crystal	space group	functional	highest principal long-wave refractive index	energy of the single oscillator that stands for its dispersion [eV]
WO3	P21/c	r2SCAN with the gap of HSE06, with independent particles	2.35	6.4
Ba₃Y₂O₆	I4/mmm, #139	r2SCAN with the gap of HSE06, with independent particles	1.97	8.8
InNbO4	P2/c	r2SCAN with the gap of HSE06, with independent particles	2.17	8.4
K₃NaW₂O₈	C2/c, #15	r2SCAN with the gap of HSE06, with independent particles	1.71	10.3